Calculated properties

compound  symmetry  case  method  remark  E_surf [J m⁻²]
BaSe2S  P-421m  (100) surface, 14.1 Å film  SevenNet-l3i5 (machine-learned potential)  -  0.21
ZrTaN3(100) surface  Pnma  11.4 Å film  DFT-LDA  doubtful: it includes the strain energy of another functional's geometry  1.64
Cd3Hg2S2Te3  R3m  (11-20) surface, 6.6 Å film  DFT (PBEsol)  -  0.24
Mg5Pt3(101) surface  I4/mcm  11.7 Å film  PET-OMAD-S (machine-learned potential)  -  1.16
rock-salt GaN(110) surface  -  4.5 Å film  PET-OMAD-S (machine-learned potential)  -  2.08
ordered NbW0.5Mo0.5(110) surface  Fm-3m  6.8 Å film  BEEF-vdW  doubtful: it includes the strain energy of another functional's geometry  2.86
ScZnSn(010) surface  Pnma  6.4 Å film  r²SCAN+SOC  doubtful: it includes the strain energy of another functional's geometry  1.06
Hf2Zr3N4(10-10) surface  P-3m1  8.3 Å film  r²SCAN+SOC  doubtful: it includes the strain energy of another functional's geometry  2.50
Fe3Ga2  R-3m  (10-11) surface, 16.7 Å film  MACE-MPA-0 (machine-learned potential)  -  1.42
CaCu2As2(11-20) surface  P-3m1  8.0 Å film  DFT (PBEsol)  -  0.82
Hf2AlB6(10-10) surface  P6/mmm  13.9 Å film  PET-OMat-S (machine-learned potential)  -  2.97
Pb4SnSSe4  I4/m  (100) surface, 14.3 Å film  DFT (PBEsol)  -  0.37
Mg4HfAg5  P4/mmm  (110) surface, 9.0 Å film  DFT (r2SCAN)  -  1.10
AuCuSi(110) surface  F-43m  6.1 Å film  DFT (r2SCAN)  -  0.97
CuAl2Se4  I-42m  (101) surface, 19.1 Å film  SOGGA  -  0.64
Sc3RuAl3Sn2  P-62m  (10-10) surface, 18.0 Å film  r²SCAN+rVV10  -  1.38
ilmenite-type ZnSiO3(11-20) surface  -  9.5 Å film  optB88-vdW  doubtful: it includes the strain energy of another functional's geometry  1.63
YScGa(001) surface  Pnma  8.2 Å film  hybrid DFT (HSE06)  doubtful: it includes the strain energy of another functional's geometry  1.15
ordered Rb0.8K0.2H(11-20) surface  R-3m  6.2 Å film  SevenNet-0 (machine-learned potential)  -  0.30
Ag2CdSiS4(100) surface  I-42m  11.0 Å film  PET-MAD-S 1.6 (machine-learned potential)  -  0.70
Ca4N2ClI  R-3m  (11-20) surface, 3.7 Å film  SOGGA  doubtful: it includes the strain energy of another functional's geometry  0.57
MgGeN2(110) surface  I-42d  8.3 Å film  PET-OMAD-S (machine-learned potential)  -  1.83
B2 ThSb(110) surface  -  16.2 Å film  hybrid DFT (HSE06)  doubtful: it includes the strain energy of another functional's geometry  0.78
Co4Cu(10-11) surface  R-3m  8.5 Å film  N12  doubtful: it includes the strain energy of another functional's geometry  2.60